As2HfO8Sr [#147] by r²SCAN => bulk modulus 38 GPa